crystal; space group; case; functional; remark; γ_surf [J m-2]
Fe2 Si4 Zr3; #12; (010) surface, 3.9 Å thick; DFT-HSE06; doubtful: it includes the strain energy of another functional's geometry; 2.21
Ba1 Sr2 Zn1; #99; (110) surface, 8.5 Å thick; PET-OMAD-S (machine-learned potential); -; 0.32
Nb7 Ta2; #12; (010) surface, 7.0 Å thick; DFT-PBEsol; -; 2.39
BaCrO4; Pnma; (100) surface, 13.5 Å film; DFT-PBEsol; -; 0.47